Formula	Symmetry	Case	Theory	Remark	Surface energy σ [J m⁻²]
BiTeS	C2/m	(001) surface, 22.5 Å film	vdW-DF3-opt2	doubtful: it includes the strain energy of another functional's geometry	0.38
Na5InO4	Pmmn	(010) surface, 3.8 Å film	MACE-MPA-0+D3(BJ) (machine-learned potential)	-	0.92
ZrPt4Pd	Cmcm	(010) surface, 5.9 Å film	PBEsol	-	2.47
PbSbO2I	Cmcm	(100) surface, 11.5 Å film	HSE06	-	0.34
PtAl4Ge	P4/mmm	(101) surface, 13.8 Å film	PET-MAD-S 1.6 (machine-learned potential)	-	1.08
CoNiCu3	R3m	(11-20) surface, 5.0 Å film	HSE06	doubtful: it includes the strain energy of another functional's geometry	1.60
Heusler TiCo2Si	-	(110) surface, 4.0 Å film	PBEsol+SOC	doubtful: it includes the strain energy of another functional's geometry	2.11
CaY2Te3	Immm	(010) surface, 9.2 Å film	r2SCAN	-	0.41
Cu3Ge	I4/mmm	(100) surface, 7.3 Å film	r2SCAN+SOC	doubtful: it includes the strain energy of another functional's geometry	1.31
Mg2Au3Ag3	Immm	(010) surface, 9.6 Å film	PBEsol	-	0.89
WGeAs	C2/m	(100) surface, 12.0 Å film	HISS+SOC	doubtful: it includes the strain energy of another functional's geometry	1.87
MnFeAl	P4/nmm	(110) surface, 7.9 Å film	PET-OMat-S (machine-learned potential)	-	2.07
LaNiAu2	Cmcm	(110) surface, 11.5 Å film	PBEsol	-	1.33
Cd2SPo	I-42d	(110) surface, 4.4 Å film	PBEsol	-	0.23
Co2Pt	C2/m	(100) surface, 3.9 Å film	HSEsol	doubtful: it includes the strain energy of another functional's geometry	2.06
Pd4Au3Sn	I4/mmm	(100) surface, 8.4 Å film	HSE06	doubtful: it includes the strain energy of another functional's geometry	1.15
ordered In0.25Al0.75P0.5As0.5	R3m	(11-20) surface, 4.0 Å film	r2SCAN+SOC	doubtful: it includes the strain energy of another functional's geometry	0.67
Ru	R-3m	(0001) surface, 4.3 Å film	WC	doubtful: it includes the strain energy of another functional's geometry	2.78
ordered Ga0.75Al0.25P0.75Sb0.25	R3m	(11-20) surface, 4.0 Å film	PBEsol+D3(BJ)	doubtful: it includes the strain energy of another functional's geometry	0.84
HfNb2Sn	P21/m	(100) surface, 4.2 Å film	r2SCAN+SOC	doubtful: it includes the strain energy of another functional's geometry	1.97
inverse trirutile Cr2TeO6	-	(001) surface, 9.1 Å film	PBEsol	-	0.74
Sr6GeN2	C2/m	(010) surface, 10.5 Å film	HSE06	doubtful: it includes the strain energy of another functional's geometry	0.41
CdAlSbSe	R3m	(11-20) surface, 15.2 Å film	PET-OMAD-S (machine-learned potential)	-	0.44
Cd5Se4Te	I-4	(100) surface, 9.7 Å film	LDA	doubtful: it includes the strain energy of another functional's geometry	0.69
ScPtNiGa	P63mc	(11-20) surface, 10.4 Å film	HSEsol	doubtful: it includes the strain energy of another functional's geometry	1.76
Sc5SiS4	I4/m	(110) surface, 5.8 Å film	HSE12s	doubtful: it includes the strain energy of another functional's geometry	0.87
ordered CdS0.5Se0.5	I41/amd	(110) surface, 7.8 Å film	optB86b-vdW	doubtful: it includes the strain energy of another functional's geometry	0.69
Y3Cu	P4/mmm	(110) surface, 4.9 Å film	r2SCAN	-	0.95
HfZr2SiC4	P3m1	(11-20) surface, 3.4 Å film	r2SCAN	-	1.26
SrMg2Y	P4/mmm	(110) surface, 11.1 Å film	PBEsol	-	0.73
ZrTi2GeO8	Cmm2	(100) surface, 9.7 Å film	rigid-ion Morse (force field)	-	1.92
AgInSn	R3m	(11-20) surface, 8.4 Å film	HSE06	doubtful: it includes the strain energy of another functional's geometry	0.29